formula, symmetry, case, method, surface energy [J m-2]
OsY2C2, Pnma, (011)-oriented surface, r2SCAN, 1.71
Hf, Fm-3m, (100) surface, r2SCAN, 1.71